1. monoclinic Lu$_2$BiAsO$_8$ in C2, #5, -1.2% biaxial strain in the (001) plane: r2SCAN (remark: doubtful: two programs disagree under PBEsol) d$_{min}$(As–first shell) 1.697 Å
2. tetragonal CsK$_2$AsO$_4$ in I$\bar{4}$2m, #121, at 10 GPa: r2SCAN (remark: doubtful: two programs disagree under PBEsol) d$_{min}$(As–first shell) 1.682 Å, longest As–X distance (X = first-shell neighbor) 1.682 Å
3. monoclinic ordered In$_{0.25}$Al$_{0.75}$As$_{0.25}$Sb$_{0.75}$ in Cm, #8: HSE06 d$_{min}$(As–first shell) 2.484 Å, longest As–X distance (X = first-shell neighbor) 2.568 Å
4. monoclinic CoAsO$_4$ in C2/m, #12: r2SCAN+D3(BJ) d$_{min}$(As–first shell) 1.807 Å, longest As–X distance (X = first-shell neighbor) 1.890 Å
5. Mg4Bi2AsPO12 in Amm2, at 1.5 GPa: r2SCAN (remark: doubtful: two programs disagree under PBEsol) d$_{min}$(As–first shell) 1.659 Å